Computed values

SevenNet-0 (machine-learned potential) gives Cr2SbTe (P-6m2) (-1.2% biaxial strain in the (0001) plane) a strain energy of 1.291 meV/atom and an average in-plane stress (σ_xx + σ_yy)/2 (tensile > 0) of -0.783 GPa.